At the r2SCAN+rVV10 level, the (013) face of CuBiTe2 (Pnma) shows an E_surf of 0.40 J/m2.
According to DFT-r2SCAN, the (101) face of GaRhGe (P21/m) has an E_surf of 0.95 J/m2.
At the r2SCAN+U level, the (100) face of spinel Fe2CdO4 (Fd-3m) shows an E_surf of 1.22 J/m2.
According to DFT-r2SCAN, the (21-30) face of Al3Au2CuEr3 (P-62m) has an E_surf of 1.47 J/m2.